First-principles data

At the DFT (r2SCAN) level, an O atom (bonded to 2 In and 1 Ga; 2.75 Å from the defect) at an O vacancy holding one H (charge -1; as H on metal; the missing O was bonded to 2 Ga and 1 Zn; nearest metals Ga at 1.6 Å, Zn at 1.7 Å, Ga at 2.1 Å, Ga at 3.1 Å and Zn at 3.5 Å) in a-InGaZnO₄ cooled at a rate of 3 × 10¹² K/s (remark: such values missed their lab check; a learned potential made the glass; it may ionize in a larger cell; metals trap two of the electrons, and in HSE06 such forms are almost never as stable as charge +1) shows an oxygen-17 quadrupolar coupling C_Q of 5.72 MHz and a quadrupolar asymmetry parameter ηQ of 0.46.

At the r2SCAN ΔSCF on r2SCAN+rVV10 geometries level, a surface O atom (bonded to C of the adsorbate; 3.5 Å above the adsorbate-free surface's top heavy atom) beside reacted CF2 (split into CO (with O from the slab, on Mg) and 2 × F (on Mg)) on bare MgO(100) surface (θ = 0.71 nm⁻²) (remark: its lab check passed, but had no case like this; other products may be lower; less sure, as electrons probably drifted into a level that the hole pulls down) shows an O 1s binding energy (referenced to the vacuum level of the adsorbate-free surface, calibrated to one measured line) of 538.97 eV, an O 1s core-level shift with respect to the substrate line of 5.10 eV and an O 1s XPS shift due to final-state effects, measured from the substrate's own peak of 0.96 eV.

At the optB88-vdW//rev-vdW-DF2 level, the reaction cyclo[CH(SiI3)CHCHCHCH]* → cyclo[CH(SiI2)CHCHCHCH]* + I* on Si-terminated hexagonal MoSi2(10-11) (remark: not checked against measurements; the surface itself rearranges) shows a reaction energy at infinite separation of the adsorbed species of -0.97 eV.

At the r2SCAN + a Boltzmann size-effect model level, orthorhombic RhSi (rhodium silicide) (Pnma, no. 62) ((111)-oriented single crystal, current in the (111) plane at 90° to [11̄0], completely diffuse boundary scattering at the surfaces) (remark: not checked against measurements; its bulk resistivity comes from a calculation that missed its lab check) shows a resistivity of a 5 nm wide square wire at 295 K of 130 μΩ cm, a resistivity of a 10 nm wide square wire at 295 K of 99.4 μΩ cm and a resistivity of a 20 nm wide square wire at 295 K of 84.1 μΩ cm.

At the optB88-vdW//rev-vdW-DF2 level, Rh(MeCp) adsorbed on Rh(211) (remark: the same calculation in rev-vdW-DF2 missed its lab check) shows an energy of formation from Rh(s), CH₄(g) and H₂(g) of 4.22 eV.

According to r2SCAN+rVV10, the reaction HfCp(NMe2)3 → C11H22HfN3* + H* (by C-H scission; HfCp(NMe2)3 = (cyclopentadienyl)tris(dimethylamido)hafnium) at a full inhibitor layer of 2,2,6,6-tetramethyl-3,5-heptanedione (enol) (bound by Hthd → C11H19O2* + ½ H2; 1.9 per nm²) on bare Ru(0001) slab (surface cell area 1.57 nm²) (remark: not checked against measurements) has a ΔE‡ relative to the separated reactants of 1.43 eV, an ETS − EIS, with the adsorbed state as initial state (IS) of 2.14 eV and a transition-state destabilization by the inhibitor (positive if raised), inhibited minus uninhibited surface at their respective best sites of 4.49 eV.

According to B2GP-PLYP-D3(BJ)//ωB97X-D3(BJ), gas-phase SnH₂(OH₂) fragmenting into SnH(OH₂) and atomic hydrogen (remark: not checked against measurements) has a BDE(0 K) of 2.65 eV.

According to transition-state theory on optB88-vdW//r2SCAN+rVV10, the reaction O-H* + MoO2Cl2 → O-MoO2Cl* + HCl at a full inhibitor layer of isopropanol (bound by iPrOH + OH* → C3H7O* + H2O; 3.6 per nm²), less one molecule per cell, on a-Al₂O₃ slab with 7.2 surface OH per nm² (1.11 nm² slab cell, gas phase at 10 Pa) (remark: not checked against measurements; one patch of a glass that a learned potential made; the slab has a lower form; with estimated vibrations) has a base-10 logarithm of the unimolecular rate constant from the adsorbed state in s⁻¹ at 400 °C of 5.3.

At the ωB97M-V with measured sublimation enthalpies and rev-vdW-DF2's formation energy of the solid level, the net deposition reaction Ni(CH₂CHCH₂)₂ (g) + 2 SiH₃N(CH₃)₂ (g) -> NiSi₂ (s) + 2 CH₃NCH₂ (g) + 3 C₂H₂ (g) + 6 H₂ (g) (remark: this method missed its lab check) shows a 298 K reaction enthalpy of 6.27 eV.

According to r2SCAN+rVV10, wurtzite-type Al₀.₇₅Sc₀.₂₅N with gadolinium substituted on 4.17% of the cation sites (zero pressure, one Al₃₄Sc₁₂Gd₂N₄₈ SQS) (remark: this method missed its lab check) has a square of the thickness-mode electromechanical coupling factor kt of 15.0 %.

At the rev-vdW-DF2 level, solid Al(C5H7O3)3 (C5H7O3 has SMILES COC(=O)C=C(C)[O-]) (molecular crystal, space group P-1, 2 formula units per primitive cell) shows a density of 1.380 g/cm³ and a lowest non-acoustic phonon frequency at the Gamma point of 27 cm⁻¹.

At the harmonic transition-state theory on rev-vdW-DF2 level, the reaction H2* + Cl* → HCl* + H* on Al-terminated θ-CuAl2(001) (remark: this method missed its lab check on barriers) shows a log₁₀(k1/s⁻¹), forward step, per site with θ = 1 for each adsorbed reactant, T = 200 °C of -4.8, a log₁₀(k1/s⁻¹), forward step, per site with θ = 1 for each adsorbed reactant, T = 300 °C of -2.4, a log₁₀(k1/s⁻¹), forward step, per site with θ = 1 for each adsorbed reactant, T = 400 °C of -0.7 and a log10(k_rev/s⁻¹) at 300 °C, per site at unit coverages of 11.8.

According to optB88-vdW//rev-vdW-DF2, a (100) slab of monoclinic intermetallic CuAl (C2/m, no. 12) (outer planes as cut: Cu/Al/Al/Cu at depths of 0.0/0.1/0.5/1.3 Å, axes: 12.1 × 4.1 × 6.9 Å) (remark: not checked against measurements) has an electron work function of 4.22 eV.

According to DLPNO-CCSD(T)/CBS//B3LYP-D4 plus ωB97M-V/SMD solvation, the aqueous oxidation of the Si-Si bond of Si(SiH3)(CH3)(OH)-SiH3 (a cluster model of silicon with carbon) by HO2⁻ (3 further explicit waters, etchant at 1 mol/L, multistep oxidation) (remark: this method missed its lab check) has a Gibbs energy change ΔG for forming the prereaction complex from the separated reactants at 25 °C of -10.1 kJ/mol, a Gibbs free energy change at 25 °C from the separated reactants to transition state 1 (Si-O bond-forming step) of 32.9 kJ/mol, a ΔGIM relative to the sum of the isolated reactants (adduct intermediate, T = 25 °C) of 21.3 kJ/mol, a Gibbs energy at 25 °C of the second activated complex (formation of Si–O, scission of Si–Si and O–O, transfer of hydrogen) taking the separated reactants as zero of 23.1 kJ/mol and a free energy of the product complex with respect to the isolated reactants at 25 °C of -550.7 kJ/mol.

According to HSE06 ΔSCF on r2SCAN+rVV10 geometries, a Hf atom (in C11H13Hf; bonded to 11 C, and to O of the surface) of the adsorbed product of the step O-H* + HfCp2Me2 → O-Hf(C5H5)2Me* + CH4 on hydroxylated monoclinic HfO2(-111), with 2.3 terminal OH and 2.3 bridging OH per nm² (coverage 0.76 per nm²) (remark: its lab check passed, but had no case like this; its calibration, in a metal, may not carry over; the product may have lower forms; less sure for a transition metal in a compound) has a Hf 4f7/2 binding energy (referenced to the vacuum level of the adsorbate-free surface, calibrated to one measured line) of 20.54 eV.

According to ωB97M-V//ωB97X-D3(BJ), the gas-phase dissociative ionization e⁻ + CoCl2(NMe3) → CoCl2⁺ + NMe3 + 2 e⁻ (remark: not checked against measurements) has a thermodynamic threshold energy at 0 K of 12.12 eV.

At the r2SCAN+rVV10//rev-vdW-DF2 level, *MoF₃ → *MoF₂ + *F on Mo₃Si(110) (Si-terminated) (remark: the same calculation in rev-vdW-DF2 missed its lab check; further bonds break past the saddle) shows an activation energy (Ea) relative to the adsorbed reactant state of 0.09 eV.

According to DFT (r2SCAN), interstitial O in cubic Y2O3 (Ia-3) (in its lowest form at each charge) (remark: not checked against measurements) has a lowest eigenvalue of the elastic dipole tensor in charge state -2, with the Fermi level at the VBM (positive for lattice expansion) of 8.1 eV, a middle eigenvalue of the elastic dipole tensor, charge state -2, EF at the valence band maximum (positive for lattice expansion) of 11.1 eV and a maximum eigenvalue of the elastic dipole tensor Pij for q = -2 and EF = E_VBM (positive = expansive) of 11.1 eV.

According to transition-state theory on HSE06-D3(BJ)//r2SCAN+rVV10, the reaction O-H* + HfCp(NMe2)3 → O-Hf(C5H5)(NMe2)2* + HNMe2 (HfCp(NMe2)3 = (cyclopentadienyl)tris(dimethylamido)hafnium) at a full inhibitor layer of butanoic acid (bound by nPrCOOH + OH* → C4H7O2* + H2O; 3.4 per nm²) on a-SiO₂ slab with 4.1 surface OH per nm² (1.45 nm² slab cell, gas phase at 10 Pa) (remark: not checked against measurements; from a constrained structure, not a true saddle; one patch of a glass that a learned potential made; the separated products may be too high; the slab has a lower form; with estimated vibrations) has a log10 of the site-normalised net rate (s⁻¹) at 150 °C, parallel reactions not considered of -12.5, a log10 of the site-normalised net rate (s⁻¹) at 250 °C, parallel reactions not considered of -11.1 and a log10 of the site-normalised net rate (s⁻¹) at 350 °C, parallel reactions not considered of -10.1.

At the optB88-vdW//rev-vdW-DF2 level, CNH(a) → NH(a) + C(a) on a tetragonal WSi₂(112) slab terminated by Si (remark: the same calculation in rev-vdW-DF2 missed its lab check; the surface itself rearranges; the barrier may be too low, as DFT didn't follow the whole path) shows an activation energy (Ea) relative to the adsorbed reactant state of 0.91 eV.

At the transition-state theory on r2SCAN+rVV10 (no better than guessing on published processes) level, the initial uptake of Mo(CO)6 after the inhibitor 1,3-dimethylimidazol-2-ylidene (100 Pa; a full layer wherever it stays) on pristine W(110) compared with an amorphous Si₃N₄ surface carrying 4.3 NH₂ and 4.3 NH groups per nm² (p_precursor = 10 Pa) (remark: this method missed its lab check on sticking probabilities; first steps on ideal surfaces, not a film's selectivity; one patch of a glass that a learned potential made; the slab has a lower form; this approach missed its lab check on selectivity; uptake on W(110) is rough) shows a log10(R_W(110)/R_Si₃N₄) for uptake at 150 °C of 10.7, a log10(R_W(110)/R_Si₃N₄) for uptake at 250 °C of 8.7 and a log10(R_W(110)/R_Si₃N₄) for uptake at 350 °C of 7.3.

At the harmonic transition-state theory on rev-vdW-DF2 level, HCOOH* + F* → HCOO* + HF* on Mo(110) (remark: this method missed its lab check on barriers) shows a log₁₀(k1/s⁻¹), forward step, per site with θ = 1 for each adsorbed reactant, T = 200 °C of 9.2, a log₁₀(k1/s⁻¹), forward step, per site with θ = 1 for each adsorbed reactant, T = 300 °C of 10.2, a log₁₀(k1/s⁻¹), forward step, per site with θ = 1 for each adsorbed reactant, T = 400 °C of 10.9 and a log10(k_rev/s⁻¹) at 300 °C, per site at unit coverages of 13.1.

According to ωB97M-V//ωB97X-D3(BJ), gaseous VCl3(NHMe)⁻ (anion of: trichloro(methylamido)vanadium) has a ground-state spin multiplicity (2S + 1) of 3.

According to hybrid DFT (HSE06), a Ti substitutional on Hf in monoclinic ordered Hf₀.₅Zr₀.₅O₂ (Pc, no. 7) (polar orthorhombic phase, Hf and Zr in alternate (001) planes, charge +1, spin 1/2, about C1 symmetry, nucleus: O with 1 Ti at 1.89 Å, 1 Zr at 2.25 Å and 1 Hf at 2.52 Å, 2.29 Å from the atom with the most spin) (remark: a lower, rearranged state exists) has an oxygen-17 hyperfine interaction tensor eigenvalue closest to zero of 14.3 MHz, a ¹⁷O HFC principal value Aii (second largest in magnitude) of 15.5 MHz, an oxygen-17 hyperfine interaction tensor eigenvalue farthest from zero of -160 MHz and a core spin-polarisation contribution to A_iso(¹⁷O) of 51.4 MHz.

At the transition-state theory on rev-vdW-DF2//r2SCAN+rVV10 (no better than guessing on published processes) level, the initial uptake of (2,4-dimethylpentadienyl)(ethylcyclopentadienyl)ruthenium with no inhibitor on bare W(110) as against amorphous SiO₂ with 4.1 × 10¹⁴ OH/cm² (p_precursor = 10 Pa) (remark: this method missed its lab check on sticking probabilities; first steps on ideal surfaces, not a film's selectivity; one patch of a glass that a learned potential made; the limits are for a further step that takes 1 s or no time; the slab has a lower form; this approach missed its lab check on selectivity; uptake on SiO2 is rough; uptake on W(110) may be too high) shows a log10 uptake-rate ratio, W(110) over SiO₂, at 150 °C (lower bound) of 0.1 and an upper limit of log10 of the uptake rate on W(110) over that on SiO₂ at 150 °C of 9.6.

According to ωB97X-D3(BJ), gaseous FeF(CO)⁺ (quintet, cation of: carbonylfluoroiron) has an internuclear separation R(Fe–F) of 1.702 Å, an internuclear separation R(Fe–C) of 2.177 Å and a C-Fe-F bond angle of 179 degrees.

According to harmonic transition-state theory on optB88-vdW//rev-vdW-DF2, the surface reaction WOF₂_ads → WOF_ads + F_ads on single-crystal W(110) (remark: the same calculation in rev-vdW-DF2 missed its lab check on barriers) has a decadic logarithm of the forward rate coefficient in s⁻¹ at 200 °C of 11.0, a decadic logarithm of the forward rate coefficient in s⁻¹ at 300 °C of 11.4, a decadic logarithm of the forward rate coefficient in s⁻¹ at 400 °C of 11.6, a log10(k_rev/s⁻¹) at 300 °C, per site at unit coverages of 8.5 and a log10 of the reaction probability per gas-surface collision at 300 °C of 0.0.

According to DFT (r2SCAN), Sn on Hf's site at the I2 stacking fault on (0001) in Hf (P63/mmc) (remark: this method missed its lab check) has a change in fault energy per 1% of sites, estimated for a dilute random solid solution of -28.2 mJ/m².

According to transition-state theory on r2SCAN+rVV10, one triplet O2 molecule in Si₃₂C₁₆O₄₈H₃₂ supercell representing OSG (SiCOH) with one CH₂ bridge per three oxygen bridges (one amorphous cell, at the diffusion path's bottleneck, nearest atom 1.78 Å from its center in the gas-free matrix, minimum penetrant–matrix distance O–H 2.22 Å) (remark: not checked against measurements; the glass is a bond-switching model; the search can miss sites where the gas takes an electron or reacts; uncertain by an order of magnitude or more; a real film may be far more permeable) has a common logarithm of that cell's permeation coefficient in mol/(m s Pa) for a dilute gas at 25 °C of -15.9, a common logarithm of that cell's permeation coefficient in mol/(m s Pa) for a dilute gas at 200 °C of -15.4 and a common logarithm of that cell's permeation coefficient in mol/(m s Pa) for a dilute gas at 400 °C of -15.1.

At the r2SCAN+rVV10 level, one Ir atom on free-standing monolayer 1T-PtS2 with one S vacancy in the upper face (remark: not checked against measurements; from below, a trap on the path costs more to leave) shows a penetration barrier from above, relative to the landing site of 2.34 eV and a through-layer migration barrier for an atom landing on the lower face, relative to its landing site of 0.69 eV.

At the PBE0-D3(BJ)//ωB97X-D3(BJ) level, the gas-phase oxidative addition CuCl + H2 → CuH2Cl (remark: the same calculation in ωB97M-V missed its lab check on transition metals' reaction enthalpies; a species has a lower, rearranged form; a species is a high-lying triplet, not what would really form) shows a ΔrH(298 K) of 234.1 kJ/mol.

At the ωB97X-D3(BJ) level, gaseous MeSH (name: methanethiol) shows a zero-point energy correction of 1.267 eV, a min. harmonic vib. freq. of 245 cm⁻¹ and a maximum harmonic wavenumber ν̃_max of 3171 cm⁻¹.